Calculated properties

cadmium(II) oxide (CdO) (space group Fm-3m), on the lattice of CaO by optPBE-vdW => second-order elastic constant C44 46.57 GPa, ν_H 0.330, polycrystalline longitudinal sound velocity 4.685 km s⁻¹, polycrystalline transverse sound velocity 2.359 km s⁻¹, Debye temperature from elastic constants 325.6 K [expt.: unstrained CdO (cubic, Fm-3m): Debye temperature 415 K]
Ta6HgAu (space group P4/mmm) by PET-OMAD-S (machine-learned potential) => second-order elastic constant C44 87.11 GPa, ν_H 0.354
Ti3MoCu3 (space group R3m) by EAM (force field) => second-order elastic constant C44 34.31 GPa, ν_H 0.368, polycrystalline longitudinal sound velocity 4.798 km s⁻¹, polycrystalline transverse sound velocity 2.191 km s⁻¹, Debye temperature from elastic constants 294.6 K
RbZnCoH6 (space group P312) by SevenNet-0+D3(BJ) (machine-learned potential) (remark: doubtful: it relaxed to a cell whose proportions differ from the given one's by over 8%) => second-order elastic constant C44 13.21 GPa, ν_H 0.321, polycrystalline longitudinal sound velocity 4.314 km s⁻¹, polycrystalline transverse sound velocity 2.216 km s⁻¹, Debye temperature from elastic constants 338.8 K
Sc2Pd3ZnSi4 (space group P-4m2) by MACE-MPA-0 (machine-learned potential) => second-order elastic constant C44 34.74 GPa, ν_H 0.384, polycrystalline longitudinal sound velocity 5.349 km s⁻¹, polycrystalline transverse sound velocity 2.321 km s⁻¹, Debye temperature from elastic constants 307.7 K
Ta4Au (space group I4/m) by EAM (force field) (remark: doubtful: it relaxed to a cell whose proportions differ from the given one's by over 8%) => second-order elastic constant C44 71.84 GPa, ν_H 0.347, polycrystalline longitudinal sound velocity 3.803 km s⁻¹, polycrystalline transverse sound velocity 1.841 km s⁻¹, Debye temperature from elastic constants 233.6 K
quadruple perovskite YV4Cu3O12 by DFT (r2SCAN) => second-order elastic constant C44 103.9 GPa, largest single-site spin moment (m_max) 0.924 μB, ν_H 0.295, polycrystalline longitudinal sound velocity 8.226 km s⁻¹, polycrystalline transverse sound velocity 4.436 km s⁻¹, Debye temperature from elastic constants 691.6 K
CdZn5S5Se (space group P3m1) by PET-OMAD-S (machine-learned potential) => second-order elastic constant C44 24.09 GPa, ν_H 0.319, polycrystalline longitudinal sound velocity 4.879 km s⁻¹, polycrystalline transverse sound velocity 2.517 km s⁻¹, Debye temperature from elastic constants 305.9 K
CaAu5 (space group P6/mmm) by DFT-PBEsol => second-order elastic constant C44 26.51 GPa, ν_H 0.361, polycrystalline longitudinal sound velocity 3.475 km s⁻¹, polycrystalline transverse sound velocity 1.620 km s⁻¹, Debye temperature from elastic constants 199.8 K
IrAl5 (space group P4/mmm) by PET-OMat-S (machine-learned potential) => second-order elastic constant C44 18.82 GPa, ν_H 0.337, polycrystalline longitudinal sound velocity 5.006 km s⁻¹, polycrystalline transverse sound velocity 2.480 km s⁻¹, Debye temperature from elastic constants 330.7 K
InGaAl5As7 (space group R3m), on the lattice of InGaAl5P7 by PET-OMAD-S (machine-learned potential) => second-order elastic constant C44 26.69 GPa, ν_H 0.365, polycrystalline longitudinal sound velocity 5.578 km s⁻¹, polycrystalline transverse sound velocity 2.572 km s⁻¹, Debye temperature from elastic constants 312.4 K
Co2PdFe9 (space group P4/mmm) by EAM (force field) => second-order elastic constant C44 115.8 GPa, ν_H 0.322, polycrystalline longitudinal sound velocity 5.718 km s⁻¹, polycrystalline transverse sound velocity 2.928 km s⁻¹, Debye temperature from elastic constants 429.0 K
TiCo4Ge6 (space group I-42m) by PET-OMat-S (machine-learned potential) => second-order elastic constant C44 53.54 GPa, ν_H 0.301, polycrystalline longitudinal sound velocity 5.489 km s⁻¹, polycrystalline transverse sound velocity 2.929 km s⁻¹, Debye temperature from elastic constants 397.1 K
Sr2CdZnO2S2 (space group P3m1) by MACE-MPA-0 (machine-learned potential) => second-order elastic constant C44 24.77 GPa, ν_H 0.301, polycrystalline longitudinal sound velocity 4.514 km s⁻¹, polycrystalline transverse sound velocity 2.409 km s⁻¹, Debye temperature from elastic constants 291.4 K
TaCu2In (space group P4/mmm) by PET-OMat-S (machine-learned potential) => second-order elastic constant C44 74.46 GPa, ν_H 0.319, polycrystalline longitudinal sound velocity 4.095 km s⁻¹, polycrystalline transverse sound velocity 2.113 km s⁻¹, Debye temperature from elastic constants 279.9 K
Ti2FeIr2PdZn2 (space group P-4m2) by PET-OMat-S (machine-learned potential) => second-order elastic constant C44 103.3 GPa, ν_H 0.326, polycrystalline longitudinal sound velocity 5.051 km s⁻¹, polycrystalline transverse sound velocity 2.565 km s⁻¹, Debye temperature from elastic constants 354.8 K
Nb8Re (space group I4/mmm) by PET-OMat-S (machine-learned potential) => second-order elastic constant C44 15.23 GPa, ν_H 0.432, polycrystalline longitudinal sound velocity 4.803 km s⁻¹, polycrystalline transverse sound velocity 1.666 km s⁻¹, Debye temperature from elastic constants 215.8 K
ScAgSi (space group P-62m) by MACE-MPA-0 (machine-learned potential) => second-order elastic constant C44 76.71 GPa, ν_H 0.239, polycrystalline longitudinal sound velocity 5.707 km s⁻¹, polycrystalline transverse sound velocity 3.344 km s⁻¹, Debye temperature from elastic constants 421.5 K
V2MoSi2 (space group P4/mbm) by PET-OMat-S (machine-learned potential) => second-order elastic constant C44 122.4 GPa, ν_H 0.272, polycrystalline longitudinal sound velocity 7.343 km s⁻¹, polycrystalline transverse sound velocity 4.107 km s⁻¹, Debye temperature from elastic constants 570.1 K
CdHg5S2Te4 (space group P3m1) by SG4 => second-order elastic constant C44 11.58 GPa, ν_H 0.362, polycrystalline longitudinal sound velocity 2.888 km s⁻¹, polycrystalline transverse sound velocity 1.341 km s⁻¹, Debye temperature from elastic constants 142.7 K
TaCu3 (space group P63/mmc) by EAM (force field) => second-order elastic constant C44 39.54 GPa, ν_H 0.358, polycrystalline longitudinal sound velocity 4.549 km s⁻¹, polycrystalline transverse sound velocity 2.138 km s⁻¹, Debye temperature from elastic constants 308.7 K
CsYCdCl6 (space group P312) by PET-OMAD-S (machine-learned potential) => second-order elastic constant C44 5.55 GPa, ν_H 0.339, polycrystalline longitudinal sound velocity 2.594 km s⁻¹, polycrystalline transverse sound velocity 1.280 km s⁻¹, Debye temperature from elastic constants 131.8 K
Mn2InN (space group P63/mmc) by SevenNet-0 (machine-learned potential) (remark: not the ground state) => second-order elastic constant C44 14.03 GPa, ν_H 0.358, polycrystalline longitudinal sound velocity 3.796 km s⁻¹, polycrystalline transverse sound velocity 1.784 km s⁻¹, Debye temperature from elastic constants 257.8 K
Ti2V3Fe (space group R-3m) by SevenNet-0 (machine-learned potential) => second-order elastic constant C44 29.73 GPa, ν_H 0.410, polycrystalline longitudinal sound velocity 5.953 km s⁻¹, polycrystalline transverse sound velocity 2.328 km s⁻¹, Debye temperature from elastic constants 323.0 K
V2MoIr9 (space group P4/mmm) by SevenNet-0 (machine-learned potential) => second-order elastic constant C44 127.7 GPa, ν_H 0.364, polycrystalline longitudinal sound velocity 4.811 km s⁻¹, polycrystalline transverse sound velocity 2.224 km s⁻¹, Debye temperature from elastic constants 306.9 K
MgPd5Ga2 (space group I4/mmm) by PET-MAD-S 1.6 (machine-learned potential) => second-order elastic constant C44 70.56 GPa, ν_H 0.326, polycrystalline longitudinal sound velocity 4.542 km s⁻¹, polycrystalline transverse sound velocity 2.309 km s⁻¹, Debye temperature from elastic constants 313.4 K
MgZn3Te4 (space group P-43m) by DFT-PBEsol => second-order elastic constant C44 25.82 GPa, ν_H 0.315, polycrystalline longitudinal sound velocity 3.724 km s⁻¹, polycrystalline transverse sound velocity 1.935 km s⁻¹, Debye temperature from elastic constants 209.3 K
Nb4W5Mo (space group P4/mmm) by PET-OMat-S (machine-learned potential) => second-order elastic constant C44 59.73 GPa, ν_H 0.359, polycrystalline longitudinal sound velocity 4.958 km s⁻¹, polycrystalline transverse sound velocity 2.328 km s⁻¹, Debye temperature from elastic constants 304.1 K
Sc4ZnCdGa2 (space group P4/mmm) by SevenNet-0 (machine-learned potential) => second-order elastic constant C44 17.44 GPa, ν_H 0.429, polycrystalline longitudinal sound velocity 4.054 km s⁻¹, polycrystalline transverse sound velocity 1.425 km s⁻¹, Debye temperature from elastic constants 178.4 K
Ta3Ru4Zn (space group R-3m) by PET-OMat-S (machine-learned potential) => second-order elastic constant C44 73.55 GPa, ν_H 0.335, polycrystalline longitudinal sound velocity 5.046 km s⁻¹, polycrystalline transverse sound velocity 2.512 km s⁻¹, Debye temperature from elastic constants 337.3 K
CrNb2CN2 (space group P-3m1) by MACE-MPA-0 (machine-learned potential) => second-order elastic constant C44 135.5 GPa, ν_H 0.296, polycrystalline longitudinal sound velocity 7.274 km s⁻¹, polycrystalline transverse sound velocity 3.914 km s⁻¹, Debye temperature from elastic constants 600.3 K
BAl4P4As (space group I-4) by MACE-MPA-0 (machine-learned potential) => second-order elastic constant C44 56.40 GPa, ν_H 0.300, empirically estimated Vickers hardness 6.613 GPa, polycrystalline longitudinal sound velocity 7.474 km s⁻¹, polycrystalline transverse sound velocity 3.996 km s⁻¹, Debye temperature from elastic constants 496.0 K